DFT results

## triclinic (SOBr2)(SO2Cl2) (P-1, #2)
r²SCAN+D4 results
formation energy: -0.65 eV/atom